Calculated properties

orthorhombic VMnCs2F6 (Pmma, no. 51) was studied in r2SCAN+U, where its calculated direct gap E_g^dir equals 2.71 eV.

Within DFT-r2SCAN, rhombohedral MoNiF6 (R-3, no. 148) is found to have a calculated direct gap E_g^dir of 0.64 eV.

Ag3AsSe4 (I-43m) was studied in DFT-HSE06, where its calculated direct gap E_g^dir equals 0.62 eV.

Within DFT-HSE06, KTaF6 (P42/mcm) is found to have a calculated direct gap E_g^dir of 8.65 eV.